Computed values

* ordered Ta0.5Nb0.5Co2 in F-43m, No. 216, +1% uniaxial strain along [001]: DFT-PBEsol mean atomic volume 12.3 Å³/atom
* ordered GaTe0.5Se0.5 in R3m, No. 160: PBEsol+D3 mean atomic volume 26.9 Å³/atom
* ordered Sn0.5Si0.5O2 in I41md, No. 109, +0.5% uniaxial strain along [001]: MACE-MPA-0 (machine-learned potential) mean atomic volume 10.3 Å³/atom
* BaIn2HfO6 in P4/mmm: DFT-PBEsol mean atomic volume 13.5 Å³/atom
* Mg2ZrSnO6 in Fm-3m: rigid-ion Morse (force field) mean atomic volume 13.3 Å³/atom
* Zn2SSe in P3m1: DFT-PBE mean atomic volume 22.0 Å³/atom
* Hg2AsI in R3m, No. 160, -0.8% biaxial strain in the (0001) plane: DFT-PBEsol mean atomic volume 33.0 Å³/atom
* cubic perovskite AlBiO3 in Pm-3m, at 5 GPa: AM05 mean atomic volume 10.3 Å³/atom